iron mononitride (space group P42/mmc) | DFT-r2SCAN | transport spin polarization for the optimal current direction 35 % | max. AM spin splitting 1.73 eV | avg. altermagnetic splitting ΔE_avg 0.612 eV | E(lowest non-altermagnetic order) − E(lowest altermagnetic order) 1.2 meV per magnetic atom
MgMn2Se3 (space group P63/mcm) | DFT-r2SCAN | mean atomic volume 20.1 Å³/atom
Ni2HfZrS6 (space group P3m1) | r²SCAN+rVV10 | mean atomic volume 19.0 Å³/atom
LuSbO4 (space group C2/m), no spin | DFT-r2SCAN | mean atomic volume 12.5 Å³/atom
ZnAl2TiS6 (space group Cm), no spin | r²SCAN+rVV10 | theoretical electronic band gap 0.54 eV
Ni2Hf3Si2O4 (space group I4/mmm) | DFT-r2SCAN | mean atomic volume 12.2 Å³/atom
HfZrFe4 (space group F-43m), double counting: fixed, bands: r2scan, kelvin: 600 | r²SCAN+DMFT at 600 K with a fixed double counting | share of the density of states projected onto magnetic ions at the poorer gap edge in dynamical mean-field theory (0 if there is no gap or a wide band sets it) 0.00 %
CsLi3TiS4 (space group P21/m) | HSEsol | total magnetic moment per atom 0.00 μB per atom
Ti4NbWN6 (space group Cm) | DFT-r2SCAN | mass density 7.78 g/cm^3 | energy above the convex hull of competing phases 113 meV/atom | cohesive energy (E_coh) 6.64 eV/atom | density of states at the Fermi level 0.38 per eV per atom
Sc5Ge2 (space group P4/mmm) | DFT-r2SCAN | mean atomic volume 21.7 Å³/atom
GaAlSbSe (space group P-3m1) | r²SCAN+rVV10 | mean atomic volume 26.8 Å³/atom
Bi2CuCoO6 (space group C2/c) | r²SCAN+U+rVV10 | theoretical E_g (direct) 0.79 eV